Relaxed structures from a DFT study of interstitial H at the P core of the 30° Shockley partial in GaP (F-43m)

They can include metastable forms and reference structures, such as a clean host or a free molecule. Learned potentials proposed many of the starting structures, and made any amorphous part.

The defect in the dipole's cell (Ga288HP288, charge +1), relaxed in r2SCAN:
577
Lattice="20.6184 -18.908 0.9328 19.5518 18.908 -0.8187 0 0 15.4207" pbc="T T T"
P 12.014 9.046 -0.344
Ga 27.621 9.826 -0.276
P 16.539 5.896 -0.172
Ga 25.443 6.67 -0.196
P 18.742 9.034 -0.156
P 25.412 9.029 -0.201
Ga 14.265 9.827 -0.223
Ga 20.971 9.815 -0.151
P 14.286 12.19 -0.198
P 21.075 2.741 -0.063
Ga 16.618 3.541 -0.106
Ga 23.293 3.53 -0.09
P 23.225 5.888 -0.144
Ga 18.774 6.676 -0.141
P 20.971 12.176 -0.118
Ga 16.531 12.97 -0.126
Ga 23.191 12.958 -0.145
P 23.213 15.32 -0.074
Ga 21.185 0.384 0.049
P 16.592 15.33 -0.044
Ga 18.833 16.131 -0.019
Ga 14.642 0.385 0.069
P 16.888 -3.547 0.211
Ga 25.828 -2.744 0.23
P 12.483 -0.456 0.156
Ga 12.5 -2.829 0.284
P 30.427 -3.449 0.388
Ga 10.316 -6.065 0.454
Ga 30.408 -5.832 0.479
P 10.346 -3.746 0.462
P 8.069 -6.739 0.571
Ga 5.865 -2.793 0.686
H 10.635 2.709 0.666
Ga 32.695 -2.701 0.825
P 5.914 -0.406 0.819
Ga 3.758 0.422 0.924
P 39.644 -0.408 1.057
Ga 37.439 0.394 1.116
P 4.047 2.774 1.148
P 32.869 -0.356 1.227
Ga 6.298 3.57 1.227
P 6.362 5.92 1.307
Ga 33.163 3.601 1.44
P 33.199 5.951 1.476
Ga 8.602 6.677 1.508
P 9.223 -0.599 1.634
P 30.953 2.885 1.608
Ga 28.759 6.726 1.61
P 28.743 9.074 1.631
Ga 10.895 9.863 1.56
P 13.171 5.891 1.663
P 26.56 5.9 1.723
Ga 15.416 6.686 1.742
P 15.39 9.043 1.719
Ga 24.303 9.809 1.736
P 24.408 2.747 1.841
Ga 13.369 3.545 1.796
Ga 26.618 3.538 1.777
P 19.889 5.889 1.795
Ga 22.114 6.671 1.784
P 22.082 9.03 1.773
Ga 17.629 9.823 1.77
P 17.639 12.183 1.803
P 24.295 12.168 1.765
Ga 19.87 12.969 1.821
P 28.888 -0.392 1.883
Ga 24.538 0.388 1.939
P 17.734 2.746 1.85
Ga 19.96 3.531 1.854
P 19.919 15.33 1.9
Ga 22.144 16.128 1.882
P 15.662 -0.407 2.047
P 22.325 -0.403 1.977
Ga 17.873 0.39 2
P 11.221 2.563 1.961
P 18.008 -16.145 2.119
Ga 20.226 -15.344 2.086
P 20.235 -3.544 2.112
Ga 15.784 -2.768 2.142
Ga 22.459 -2.759 2.111
Ga 11.369 0.218 2.088
P 20.291 -12.983 2.161
Ga 15.861 -12.185 2.22
Ga 22.517 -12.192 2.17
P 15.867 -9.829 2.246
P 22.545 -9.832 2.199
Ga 18.085 -9.046 2.203
Ga 24.777 -9.046 2.241
P 18.067 -6.687 2.19
P 24.775 -6.686 2.217
Ga 20.289 -5.902 2.173
P 13.578 -3.571 2.234
P 26.973 -3.533 2.198
Ga 29.206 -2.708 2.238
Ga 30.941 0.627 2.24
Ga 13.615 -5.932 2.268
Ga 27.011 -5.892 2.287
Ga 9.191 -2.9 2.317
P 29.275 -9.857 2.386
Ga 11.418 -9.08 2.372
P 11.405 -6.728 2.401
P 31.533 -6.667 2.441
Ga 6.957 -5.965 2.512
P 6.975 -3.609 2.562
Ga 7.214 0.385 2.634
Ga 33.787 -5.91 2.652
P 33.839 -3.55 2.734
Ga 36.104 -2.778 2.825
P 2.735 -0.408 2.857
Ga 0.533 0.402 2.913
P 36.338 -0.42 3.025
Ga 34.145 0.361 3.123
P 7.496 2.711 3.114
P 34.247 2.752 3.325
P 9.775 5.84 3.444
Ga 32.095 6.718 3.424
Ga 9.743 3.461 3.543
Ga 29.886 3.694 3.547
P 29.857 6.018 3.538
P 12.017 9.043 3.512
Ga 12.021 6.668 3.565
Ga 14.262 9.83 3.635
Ga 27.633 9.829 3.577
P 27.728 2.756 3.697
P 16.538 5.891 3.687
P 23.232 5.89 3.71
Ga 18.772 6.676 3.716
Ga 25.449 6.68 3.656
P 18.745 9.035 3.7
P 25.417 9.038 3.653
Ga 20.974 9.819 3.705
P 14.279 12.195 3.66
P 20.982 12.181 3.736
Ga 16.523 12.971 3.733
Ga 23.206 12.967 3.709
Ga 27.803 0.373 3.827
P 14.418 2.734 3.764
P 21.081 2.744 3.792
Ga 16.642 3.533 3.78
Ga 23.296 3.531 3.764
P 16.576 15.331 3.821
P 23.258 15.334 3.778
Ga 18.813 16.129 3.84
P 19.01 -0.403 3.92
P 25.606 -0.404 3.905
Ga 21.217 0.388 3.896
P 21.328 -16.139 4.006
Ga 23.56 -15.337 4.019
Ga 19.118 -2.761 4.032
Ga 14.51 0.374 3.959
Ga 16.9 -15.35 4.063
P 16.959 -12.985 4.132
P 23.632 -12.977 4.1
Ga 19.177 -12.195 4.097
P 19.196 -9.833 4.127
Ga 21.421 -9.046 4.124
P 21.409 -6.687 4.109
Ga 16.954 -5.911 4.121
Ga 23.639 -5.904 4.131
P 16.905 -3.552 4.066
P 23.587 -3.547 4.061
Ga 25.817 -2.753 4.093
P 12.282 -0.48 4.118
Ga 25.866 -12.188 4.168
P 25.91 -9.825 4.181
Ga 14.758 -9.057 4.186
P 14.739 -6.702 4.181
P 28.17 -6.663 4.239
P 30.441 -3.445 4.237
Ga 12.46 -2.824 4.173
P 12.545 -9.846 4.268
Ga 28.153 -9.037 4.289
Ga 10.261 -5.913 4.319
Ga 30.413 -5.831 4.332
P 10.226 -3.519 4.335
P 8.061 -6.723 4.427
Ga 5.935 -2.794 4.537
P 6.188 -0.423 4.631
Ga 32.732 -2.733 4.668
Ga 3.938 0.396 4.746
Ga 31.01 0.624 4.722
P 39.579 -0.409 4.927
Ga 37.378 0.397 4.998
P 4.088 2.76 4.99
Ga 6.338 3.54 5.05
P 33.061 -0.414 5.071
P 6.39 5.904 5.151
Ga 33.183 3.607 5.275
P 33.206 5.955 5.332
Ga 8.637 6.671 5.339
P 30.988 2.869 5.425
Ga 10.894 9.866 5.411
P 10.952 2.666 5.526
P 13.154 5.877 5.521
Ga 28.755 6.734 5.49
P 28.741 9.078 5.495
Ga 13.208 3.512 5.622
Ga 26.609 3.542 5.613
P 19.892 5.889 5.65
P 26.556 5.904 5.579
Ga 15.402 6.672 5.597
Ga 22.116 6.67 5.638
P 15.385 9.034 5.571
P 22.081 9.028 5.628
Ga 17.625 9.817 5.624
Ga 24.302 9.805 5.592
P 24.29 12.162 5.625
P 29.067 -0.341 5.728
P 17.757 2.744 5.718
P 24.401 2.747 5.698
Ga 19.974 3.532 5.716
P 17.64 12.178 5.654
Ga 19.871 12.967 5.671
P 19.924 15.329 5.744
Ga 22.15 16.133 5.721
P 22.304 -0.405 5.849
Ga 17.894 0.388 5.828
Ga 24.507 0.389 5.819
Ga 20.216 -15.341 5.942
P 15.691 -0.414 5.857
P 17.994 -16.143 5.977
P 20.286 -12.981 6.017
Ga 22.512 -12.185 6.026
Ga 20.287 -5.903 6.032
P 20.231 -3.545 5.974
P 26.995 -3.516 6.049
Ga 15.791 -2.774 5.987
Ga 22.454 -2.76 5.971
Ga 15.865 -12.181 6.075
P 15.867 -9.826 6.107
P 22.545 -9.826 6.053
Ga 18.085 -9.044 6.061
Ga 24.779 -9.038 6.097
P 18.065 -6.686 6.052
P 24.783 -6.677 6.072
Ga 13.623 -5.946 6.117
Ga 27.021 -5.88 6.139
P 13.592 -3.591 6.075
Ga 29.235 -2.676 6.086
Ga 11.175 0.352 6.076
P 29.28 -9.861 6.236
Ga 11.418 -9.084 6.196
P 11.408 -6.735 6.195
P 31.531 -6.665 6.297
Ga 6.951 -5.976 6.379
Ga 9.16 -2.896 6.382
Ga 33.782 -5.907 6.517
P 6.951 -3.627 6.455
P 33.827 -3.545 6.613
P 2.763 -0.402 6.644
Ga 36.088 -2.766 6.692
Ga 0.557 0.403 6.719
Ga 7.084 0.408 6.681
P 36.269 -0.404 6.922
Ga 34.057 0.419 7.046
P 7.46 2.74 6.996
P 9.154 -0.601 7.071
P 34.233 2.784 7.19
Ga 9.75 3.471 7.35
P 9.765 5.851 7.304
Ga 32.088 6.723 7.278
Ga 29.894 3.591 7.382
P 29.873 5.949 7.385
Ga 12.009 6.674 7.415
P 12.015 9.048 7.365
Ga 27.622 9.826 7.435
P 27.711 2.773 7.543
P 16.537 5.897 7.54
Ga 25.443 6.67 7.515
P 25.412 9.028 7.51
Ga 14.263 9.827 7.487
P 14.287 12.19 7.512
Ga 27.882 0.42 7.62
P 14.38 2.74 7.575
Ga 16.609 3.542 7.612
Ga 23.296 3.53 7.625
P 23.226 5.888 7.568
Ga 18.771 6.676 7.57
P 18.742 9.033 7.555
Ga 20.97 9.814 7.56
P 20.969 12.174 7.593
Ga 16.53 12.971 7.584
Ga 23.19 12.956 7.565
P 23.211 15.317 7.635
P 25.667 -0.391 7.731
P 21.081 2.742 7.655
P 16.592 15.33 7.666
Ga 18.832 16.131 7.69
P 21.336 -16.139 7.849
P 18.974 -0.402 7.788
Ga 14.633 0.394 7.781
Ga 21.188 0.384 7.763
Ga 16.897 -15.346 7.923
Ga 23.57 -15.339 7.853
P 23.637 -12.979 7.943
P 16.891 -3.547 7.928
P 23.597 -3.54 7.913
Ga 19.107 -2.76 7.891
Ga 25.828 -2.743 7.938
P 12.478 -0.446 7.877
P 16.957 -12.983 7.989
Ga 19.176 -12.193 7.953
Ga 25.877 -12.2 8.005
P 19.198 -9.832 7.982
P 25.912 -9.833 8.031
Ga 14.748 -9.057 8.046
Ga 21.423 -9.043 7.978
P 14.727 -6.699 8.046
P 21.414 -6.684 7.963
Ga 16.944 -5.908 7.98
Ga 23.644 -5.898 7.983
Ga 12.496 -2.817 8.004
P 12.526 -9.827 8.125
Ga 28.153 -9.041 8.136
P 28.167 -6.666 8.093
P 30.427 -3.448 8.097
Ga 10.316 -6.065 8.165
Ga 30.407 -5.832 8.187
P 10.347 -3.748 8.174
P 8.07 -6.74 8.281
Ga 5.861 -2.794 8.395
Ga 32.695 -2.701 8.535
P 5.902 -0.413 8.524
Ga 3.753 0.424 8.63
P 39.642 -0.409 8.764
Ga 37.437 0.394 8.824
P 32.87 -0.356 8.937
P 4.048 2.774 8.852
Ga 6.31 3.551 8.902
P 6.375 5.912 9.014
Ga 33.164 3.601 9.15
P 33.199 5.95 9.187
Ga 8.626 6.677 9.185
P 9.212 -0.605 9.334
P 10.99 2.693 9.324
P 30.953 2.885 9.319
Ga 28.76 6.727 9.321
P 28.744 9.074 9.342
Ga 10.892 9.868 9.263
P 13.162 5.895 9.367
P 26.561 5.901 9.434
P 15.387 9.041 9.428
Ga 24.302 9.809 9.446
Ga 13.219 3.536 9.456
Ga 26.62 3.538 9.488
P 19.887 5.888 9.505
Ga 15.405 6.681 9.451
Ga 22.113 6.67 9.495
P 22.081 9.029 9.484
Ga 17.625 9.821 9.48
P 17.637 12.182 9.513
P 24.294 12.167 9.475
Ga 19.868 12.968 9.53
P 28.889 -0.391 9.593
P 17.727 2.746 9.563
P 24.412 2.747 9.554
Ga 19.954 3.531 9.567
P 19.916 15.329 9.61
Ga 22.141 16.126 9.59
P 22.328 -0.404 9.69
Ga 11.301 0.368 9.724
Ga 17.867 0.391 9.713
Ga 24.54 0.388 9.65
P 18.004 -16.145 9.825
Ga 20.22 -15.343 9.787
P 20.237 -3.545 9.824
Ga 22.461 -2.759 9.823
P 15.653 -0.4 9.761
P 20.289 -12.983 9.868
Ga 15.861 -12.187 9.931
Ga 22.515 -12.191 9.873
P 22.544 -9.831 9.906
Ga 18.086 -9.046 9.914
Ga 24.775 -9.043 9.944
P 18.068 -6.688 9.902
P 24.775 -6.683 9.925
Ga 20.291 -5.903 9.884
P 13.574 -3.561 9.949
P 26.973 -3.53 9.906
Ga 15.781 -2.761 9.855
Ga 29.206 -2.708 9.948
P 15.868 -9.831 9.959
Ga 13.612 -5.925 9.982
Ga 27.01 -5.888 9.991
Ga 9.188 -2.896 10.024
Ga 30.942 0.627 9.951
P 29.275 -9.854 10.091
Ga 11.419 -9.079 10.083
P 11.405 -6.727 10.114
P 31.533 -6.663 10.15
Ga 6.957 -5.966 10.221
P 6.973 -3.612 10.269
Ga 7.208 0.386 10.327
Ga 33.787 -5.909 10.361
P 33.84 -3.549 10.444
Ga 36.105 -2.778 10.535
P 2.728 -0.411 10.562
Ga 0.528 0.401 10.621
P 36.34 -0.419 10.736
Ga 34.146 0.361 10.834
P 7.476 2.713 10.82
P 34.247 2.752 11.035
Ga 9.749 3.463 11.126
P 9.765 5.852 11.149
Ga 32.096 6.718 11.135
P 29.858 6.018 11.249
P 12.014 9.049 11.218
Ga 29.888 3.694 11.258
Ga 12.011 6.676 11.26
Ga 14.261 9.832 11.342
Ga 27.633 9.831 11.287
P 14.347 2.742 11.43
P 27.73 2.756 11.409
P 16.531 5.889 11.393
P 23.232 5.89 11.42
Ga 18.768 6.673 11.425
Ga 25.45 6.68 11.367
P 18.742 9.033 11.409
P 25.418 9.039 11.363
Ga 20.972 9.817 11.415
P 14.279 12.197 11.37
P 20.98 12.179 11.446
Ga 16.523 12.971 11.443
Ga 23.204 12.965 11.419
Ga 27.805 0.374 11.538
P 21.08 2.744 11.501
Ga 16.593 3.531 11.47
Ga 23.295 3.531 11.474
P 16.576 15.332 11.532
P 23.254 15.332 11.487
P 19.008 -0.403 11.629
P 25.608 -0.404 11.616
Ga 21.215 0.387 11.607
Ga 18.814 16.129 11.551
P 21.313 -16.139 11.709
Ga 23.537 -15.333 11.704
Ga 19.118 -2.761 11.742
Ga 14.479 0.391 11.659
Ga 16.901 -15.351 11.773
P 16.959 -12.987 11.842
P 23.626 -12.975 11.802
Ga 19.178 -12.196 11.806
P 19.197 -9.834 11.837
Ga 21.422 -9.047 11.833
P 21.41 -6.688 11.819
Ga 16.955 -5.91 11.831
Ga 23.64 -5.904 11.84
P 16.905 -3.551 11.775
P 23.589 -3.547 11.772
Ga 25.818 -2.753 11.803
P 12.228 -0.411 11.775
Ga 25.86 -12.181 11.852
P 25.906 -9.819 11.884
Ga 14.758 -9.056 11.896
P 14.74 -6.701 11.89
P 28.167 -6.651 11.944
P 30.442 -3.442 11.948
Ga 12.44 -2.774 11.863
P 12.546 -9.846 11.979
Ga 28.145 -9.02 11.979
Ga 10.261 -5.907 12.029
Ga 30.413 -5.827 12.04
P 10.222 -3.511 12.042
P 8.061 -6.72 12.136
Ga 5.931 -2.801 12.241
P 6.178 -0.429 12.326
Ga 32.733 -2.732 12.378
Ga 3.928 0.39 12.45
Ga 31.012 0.624 12.432
P 39.58 -0.409 12.639
Ga 37.378 0.397 12.71
P 4.035 2.758 12.683
Ga 6.255 3.555 12.689
P 33.062 -0.413 12.782
P 6.368 5.916 12.847
Ga 33.186 3.607 12.986
P 33.207 5.954 13.043
Ga 8.6 6.732 12.993
P 30.99 2.869 13.136
Ga 10.897 9.871 13.118
P 10.943 2.664 13.177
P 13.156 5.886 13.217
Ga 28.755 6.735 13.2
P 28.741 9.079 13.205
Ga 13.206 3.531 13.323
Ga 26.609 3.542 13.323
P 26.556 5.904 13.289
Ga 15.408 6.675 13.305
Ga 22.115 6.669 13.347
P 15.385 9.036 13.281
P 22.08 9.027 13.338
Ga 17.626 9.818 13.334
Ga 24.301 9.806 13.302
P 24.29 12.163 13.335
P 29.068 -0.341 13.439
P 17.737 2.745 13.408
P 24.402 2.747 13.408
Ga 19.961 3.531 13.417
P 19.889 5.888 13.358
P 17.64 12.178 13.365
Ga 19.872 12.968 13.381
Ga 22.15 16.132 13.432
Ga 17.884 0.389 13.531
Ga 24.507 0.388 13.53
P 19.925 15.33 13.455
P 15.676 -0.408 13.552
P 22.304 -0.406 13.558
P 17.993 -16.143 13.688
Ga 20.215 -15.341 13.653
P 20.285 -12.981 13.727
Ga 22.511 -12.185 13.732
Ga 20.288 -5.904 13.742
P 20.232 -3.546 13.683
Ga 15.785 -2.769 13.691
Ga 22.455 -2.761 13.681
Ga 15.867 -12.182 13.785
P 15.869 -9.827 13.816
P 22.545 -9.826 13.764
Ga 18.087 -9.045 13.771
Ga 24.779 -9.037 13.804
P 18.066 -6.687 13.761
P 24.783 -6.676 13.782
Ga 13.618 -5.935 13.818
Ga 27.021 -5.879 13.85
P 13.581 -3.574 13.761
P 26.996 -3.515 13.761
Ga 29.235 -2.676 13.797
Ga 11.159 0.345 13.783
P 29.268 -9.821 13.934
Ga 11.419 -9.083 13.906
P 11.407 -6.732 13.904
P 31.531 -6.661 14.008
Ga 6.951 -5.975 14.088
Ga 9.159 -2.895 14.09
Ga 33.784 -5.905 14.227
P 6.95 -3.623 14.164
P 33.827 -3.544 14.323
Ga 36.089 -2.766 14.403
P 2.765 -0.402 14.357
Ga 0.558 0.402 14.432
Ga 7.079 0.376 14.369
Ga 9.431 3.707 14.541
P 36.27 -0.403 14.634
P 7.325 2.741 14.66
P 9.158 -0.595 14.792
Ga 34.058 0.419 14.757
P 34.235 2.784 14.902
P 9.739 5.945 14.988
Ga 32.088 6.724 14.988
Ga 29.894 3.591 15.092
P 29.873 5.949 15.095
Ga 12.039 6.673 15.116
Ga 27.881 0.42 15.33
P 14.387 2.734 15.274
P 27.711 2.773 15.253
P 25.667 -0.392 15.442
P 18.97 -0.401 15.491
P 21.332 -16.139 15.563
Ga 16.9 -15.346 15.636
Ga 23.562 -15.337 15.569
P 23.597 -3.541 15.624
Ga 19.105 -2.759 15.598
P 16.959 -12.983 15.7
P 23.632 -12.979 15.654
Ga 19.178 -12.194 15.665
Ga 25.867 -12.194 15.71
P 19.2 -9.833 15.693
P 25.909 -9.83 15.742
Ga 21.424 -9.045 15.69
P 14.725 -6.695 15.747
P 21.415 -6.685 15.674
Ga 16.943 -5.908 15.687
Ga 23.645 -5.899 15.695
P 12.526 -9.827 15.834
Ga 14.748 -9.054 15.752
P 28.166 -6.663 15.807
Ga 28.147 -9.037 15.853
